Within PBEsol, L12 Ni3Cu is found to have a mean spin polarisation of a current that phonons alone scatter of 72 %, a largest spin polarisation along any direction of a current that phonons alone scatter of 72 %, a size of the mean spin polarisation of a current that phonons alone scatter of 72 % and a phonon-limited resistivity at 300 K along the best direction of 2.35 μΩ cm.

WMo3As8Te8 (space group P3m1, no. 156) was studied in r2SCAN+rVV10, where its volume equals 26 Å³ per atom.

KNaEuNbO5 (space group P4/nmm, no. 129) was studied in r2SCAN, where its volume equals 15 Å³ per atom.

Si3C2S2 (space group P42/nmc) was studied in r2SCAN+D4, where its density equals 2.82 g/cm³ and its energy above competing phases equals 89 meV/atom.

CsRbBi2 (space group P21) was studied in r2SCAN, where its formation energy equals -0.5 eV per atom.

CsTaO3 (cesium metatantalate) (space group R-3, no. 148) was studied in HSE06, where its computed band gap equals 5.7 eV.

Within r2SCAN+rVV10, LiGaSb2 (space group Pca2_1, no. 29) is found to have a formation energy of -0.2 eV per atom.

Within MPB, on r2SCAN with the gap of HSE06, AgNbO3 (silver metaniobate) (space group Pbcm, no. 57) is found to have a least pitch of two waveguides at 633 nm of 746 nm.

Within r2SCAN, CaZr2N3 (space group P-3m1, no. 164) is found to have a width of the clear window above the lowest plasmon of 0.00 eV, a width of the hyperbolic range of photon energy of 0.24 eV, a chroma C* of 24, a lightness L* of 43, a redness a* of 16 and a yellowness b* of -18.

Within G0W0 with spin-orbit coupling, Na4SnGeBr2Cl6 (space group Pm, no. 6) is found to have a computed band gap of 4.6 eV.

Tl3MoBrF5 (space group Cm, no. 8) was studied in r2SCAN+U, where its volume equals 22 Å³ per atom.

pyrite-type CdS2 (space group Pa-3) was studied in r2SCAN, where its bulk modulus equals 67 GPa.

Within r2SCAN, Mn3CoPd2 (space group P-3m1, no. 164) is found to have a volume of 14 Å³ per atom.

SmInS3 (space group Pmc2_1, no. 26) was studied in HSE06+D3, where its density equals 5.39 g/cm³ and its energy above competing phases equals 23 meV/atom. Measurements on SmInS3 (orthorhombic, Pbam) find a density of 5.04 g/cm³ (X-ray density).

Li3In7 (space group P63mc) was studied in r2SCAN, where its ratio of the second-greatest to the greatest of the three principal plasma energies equals 0.73, its share of sunlight that a flat surface absorbs equals 14 %, its transmittance of daylight through a film 10 nm thick equals 20 %, its plasmonic quality −ε1/ε2 at 300 nm equals 2.34, its reflectance at 300 nm equals 77 % and its contrast of the reflectance between polarisations at 300 nm equals 6 points.

K2BiNi3O8 (space group P2_1/c, no. 14) was studied in r2SCAN+U, where its volume equals 14 Å³ per atom.